{"compound": "CrLaSe₃(100) surface", "space_group": "Pnma, orthorhombic", "system": "top layer Se, then La", "method": "r2SCAN", "Δz of surface Se (positive away from the slab center) [Å]": 0.11}
{"compound": "Ba5SrAu5", "space_group": "C2/m", "system": "(010) surface, ending in Ba5SrAu5 over Ba5SrAu5", "method": "r2SCAN", "work function Φ [eV]": 2.38}
{"compound": "Ta₂Se(001) surface", "space_group": "P4/nmm, tetragonal", "system": "top layer Se, then Ta", "method": "r2SCAN+rVV10", "work of cleavage [meV/Å²]": 34.2, "half the trace of the surface stress tensor (tensile positive) [N/m]": 0.2}
{"compound": "Cu₂YO₄(110) surface", "space_group": "I4₁/a, tetragonal", "system": "top layer half a plane of Y, then O", "method": "r2SCAN", "half the trace of the surface stress tensor (tensile positive) [N/m]": 1.9}
{"compound": "Ba₃S₄I₂(111̄) surface", "space_group": "C2/c, monoclinic", "system": "top layer I, then Ba, from the bulk band edges", "method": "r2SCAN+rVV10", "valence band maximum below the vacuum level [eV]": 5.02}
{"compound": "CrSBr", "space_group": "Pmmn, orthorhombic", "method": "HSE06", "calculated electronic band gap of a single layer [eV]": 1.98}
{"compound": "NaCSO3Cl3·H2O", "space_group": "P21/c", "method": "HSE06", "calculated electronic band gap of a single layer [eV]": 6.47}
{"compound": "ZrS(101) surface", "space_group": "I4₁md, tetragonal", "system": "top layer half a plane of S, then S and Zr, from the bulk band edges", "method": "r2SCAN", "EA [eV]": 4.56}